According to r²SCAN, orthorhombic K₂SiAs₂ in Ibam, orthorhombic has a volume per atom of 29.6 Å³/atom.

At the r²SCAN level, hexagonal Mo₂GaAlB₄ in P6̄m2, hexagonal shows a volume per atom of 10.3 Å³/atom.

According to r²SCAN, hexagonal PtTl in P6₃/mmc, hexagonal has a volume per atom of 21.8 Å³/atom.

According to r²SCAN, orthorhombic LiCaSb in Pnma, orthorhombic has a volume per atom of 24.6 Å³/atom.